At the GGA-PBE level, GeSnC2 (R3m, rhombohedral) (+2.4% uniaxial strain along [0001]) shows an a of 3.417 Å, a unit-cell parameter c of 17.96 Å, a calculated density of 5.909 g/cc, an average nearest-neighbor distance ⟨d_NN⟩ of 1.847 Å, a shortest bond length from Ge to its first coordination sphere of 2.104 Å and a longest Ge–X distance (X = first-shell neighbor) of 2.104 Å.

According to GGA-PBEsol, HfW2Mo3N6 (P-3m1, trigonal) (+1.5% biaxial strain in the (11-20) plane) has an a of 2.885 Å, a unit-cell parameter c of 17.41 Å, a calculated density of 12.31 g/cc, an average nearest-neighbor distance ⟨d_NN⟩ of 2.182 Å, a shortest bond length from N to its first coordination sphere of 2.166 Å and a longest N–X distance (X = first-shell neighbor) of 2.271 Å.

According to GGA-PBE, Li2SrTa2S7 (I4/mmm, tetragonal) (at 4 GPa) has an a of 4.846 Å, a unit-cell parameter c of 19.51 Å, a calculated density of 4.985 g/cc, an average nearest-neighbor distance ⟨d_NN⟩ of 2.462 Å, a shortest bond length from Sr to its first coordination sphere of 3.292 Å and a longest Sr–X distance (X = first-shell neighbor) of 3.427 Å.

At the GGA-PBE level, MnGe3S2Se2 (Imm2, orthorhombic) shows an a of 5.490 Å, a lattice parameter b of 5.524 Å, a unit-cell parameter c of 10.96 Å, a calculated density of 4.943 g/cc, an average nearest-neighbor distance ⟨d_NN⟩ of 2.620 Å and a shortest bond length from Mn to its first coordination sphere of 2.505 Å.

At the GGA-PBE level, AuCuV2Se4 (P-6m2, hexagonal) (at 5 GPa) shows an a of 3.253 Å, a unit-cell parameter c of 15.82 Å, a calculated density of 7.766 g/cc, an average nearest-neighbor distance ⟨d_NN⟩ of 2.389 Å, a shortest bond length from V to its first coordination sphere of 2.443 Å and a longest V–X distance (X = first-shell neighbor) of 2.455 Å.

According to GGA-PBE, CdInAlO4 (R3m, rhombohedral) has an a of 3.362 Å, a unit-cell parameter c of 27.27 Å, a calculated density of 5.940 g/cc, an average nearest-neighbor distance ⟨d_NN⟩ of 2.018 Å, a shortest bond length from Al to its first coordination sphere of 1.857 Å and a longest Al–X distance (X = first-shell neighbor) of 1.942 Å.

Experimentally, Ta2O5 (rhombic) has a density of 8.2 g/cm³. At the GGA-PBEsol level, Ta2O5 (Pbam, orthorhombic) shows an a of 5.703 Å, a lattice parameter b of 11.96 Å, a unit-cell parameter c of 3.572 Å, a calculated density of 6.024 g/cc and an average nearest-neighbor distance ⟨d_NN⟩ of 1.864 Å.

According to GGA-PBEsol, FePtNi6 (P4/mmm) has an a of 3.549 Å, a unit-cell parameter c of 7.073 Å, a calculated density of 11.24 g/cc, an average nearest-neighbor distance ⟨d_NN⟩ of 2.466 Å, a shortest bond length from Ni to its first coordination sphere of 2.452 Å and a longest Ni–X distance (X = first-shell neighbor) of 2.560 Å.

According to r2SCAN+rVV10, TaW2MoS8 (Pmm2) (-3% uniaxial strain along [100]) has an a of 3.121 Å, a lattice parameter b of 12.35 Å, a unit-cell parameter c of 5.615 Å, a calculated density of 6.912 g/cc, an average nearest-neighbor distance ⟨d_NN⟩ of 2.404 Å and a shortest bond length from W to its first coordination sphere of 2.400 Å.

Experimentally, MoSi2 (I4/mmm) has a = 3.206, c = 7.845 Å (C11b) and a density of 6.3 g/cm³ (C11b). According to GGA-PBE, α-MoSi2 (I4/mmm) has an a of 3.217 Å, a unit-cell parameter c of 7.874 Å, a calculated density of 6.198 g/cc and an average nearest-neighbor distance ⟨d_NN⟩ of 2.605 Å.

At the r²SCAN level, ZrSiC2 (P3m1, trigonal) (-0.8% biaxial strain in the (0001) plane) shows an a of 3.284 Å, a unit-cell parameter c of 16.92 Å, a calculated density of 4.519 g/cc, an average nearest-neighbor distance ⟨d_NN⟩ of 1.981 Å, a shortest bond length from C to its first coordination sphere of 1.881 Å and a longest C–X distance (X = first-shell neighbor) of 2.212 Å.

According to PBE+U, Na2MnZnF6 (P4/mmm, tetragonal) has an a of 4.138 Å and a unit-cell parameter c of 8.243 Å.

According to r²SCAN, HgZn7Te8 (Pm, monoclinic) (+1.5% biaxial strain in the (010) plane) has an a of 7.668 Å, a lattice parameter b of 4.317 Å, a unit-cell parameter c of 14.69 Å, a calculated density of 5.822 g/cc, an average nearest-neighbor distance ⟨d_NN⟩ of 2.672 Å and a shortest bond length from Zn to its first coordination sphere of 2.640 Å.

At the GGA-PBEsol level, Pd4Co2Si3 (Amm2, orthorhombic) (no spin) shows an a of 3.593 Å, a lattice parameter b of 10.29 Å, a unit-cell parameter c of 6.239 Å, a calculated density of 9.037 g/cc and an average nearest-neighbor distance ⟨d_NN⟩ of 2.337 Å.

According to r²SCAN, Ge3Si5 (Cmm2) (+1.6% uniaxial strain along [010]) has an a of 7.797 Å, a lattice parameter b of 7.932 Å, a unit-cell parameter c of 5.487 Å, a calculated density of 3.507 g/cc, an average nearest-neighbor distance ⟨d_NN⟩ of 2.381 Å and a shortest bond length from Si to its first coordination sphere of 2.365 Å.

At the GGA-PBEsol level, Mg2CdZnO4 (Pm, monoclinic) (-1% biaxial strain in the (001) plane) shows an a of 5.273 Å, a lattice parameter b of 3.291 Å, a unit-cell parameter c of 5.882 Å, a calculated density of 4.724 g/cc, an average nearest-neighbor distance ⟨d_NN⟩ of 1.986 Å and a shortest bond length from Mg to its first coordination sphere of 1.924 Å.